YCuO2(11-20) grown on Te(10-10) by r²SCAN+rVV10 with HSE06 band edges => valence band discontinuity ΔE_v (positive if higher in YCuO2) -0.70 eV, conduction band discontinuity ΔE_c (positive if higher in YCuO2) 2.81 eV
AlAs(110) grown on Sb2S3(100) by r²SCAN+rVV10 with HSE06 band edges => valence band discontinuity ΔE_v (positive if higher in AlAs) 0.89 eV, conduction band discontinuity ΔE_c (positive if higher in AlAs) 1.09 eV
F-43m AlP(111)A on Fm-3m RaF2(111) by r²SCAN+rVV10 with HSE06 band edges => valence band discontinuity ΔE_v (positive if higher in AlP) 4.19 eV, conduction band discontinuity ΔE_c (positive if higher in AlP) -1.35 eV
Cu3PSe4(110) grown on AlGaN2(010) [wurtzite (10-10)] by r²SCAN+rVV10 with HSE06 band edges => valence band discontinuity ΔE_v (positive if higher in Cu3PSe4) 1.91 eV, conduction band discontinuity ΔE_c (positive if higher in Cu3PSe4) -1.41 eV